ZrSn2S5Se (space group Cm), sheet, 2 layers by r2SCAN+D3(BJ) => cleavage energy 0.31 J/m²
monoclinic Mo₃S₃SeTe₂ (space group Cm, no. 8), ultrathin sheet, 1L by rVV10 => cleavage energy 0.47 J/m²
trigonal GeI₂ (space group P3̄m1, no. 164), ultrathin sheet, 4-layer-thick film by rev-vdW-DF2 => cleavage energy 0.21 J/m²
monoclinic WMoS₃Se (space group P2/m, no. 10), ultrathin sheet, 1L by HSE06+D3 => cleavage energy 0.36 J/m²